Computed values

DFT (r2SCAN) gives ScTaNi2Pt4 (#25) a quadrupole coupling size (Ta) of 511 MHz and a highest NQR line (Ta) of 106 MHz. r²SCAN+rVV10 gives rock-salt NaBr (Fm-3m) an elastic constant (C11) of 53.5 GPa, an elastic constant (C12) of 9.7 GPa and an elastic constant (C44) of 11.0 GPa. In experiments on it, the C11 is 39.7 GPa (cubic, single crystal, 300 K), the C12 is 10.01 GPa (cubic, single crystal, 300 K) and the C44 is 9.9 GPa (NaCl type, single crystal, 298 K). DFT (r2SCAN) gives Ca5Ir2Bi (#140) a calculated band gap of 0.00 eV. DFT (r2SCAN) predicts that BaSrMgTaO6 (F-43m) has a nearest neighbours (Ta–O) of 1.98 Å, a nearest neighbours (Mg–O) of 2.07 Å, a nearest neighbours (Ba–O) of 2.87 Å and a nearest neighbours (Sr–O) of 2.87 Å.